Simulation summary

- CsLi₂OsCl₈ [P-1, triclinic]: r2SCAN+rVV10 formation energy -1.43 eV atom⁻¹
- MgNi₄Bi [F-43m, cubic]: r2SCAN meta-GGA formation energy 0.04 eV atom⁻¹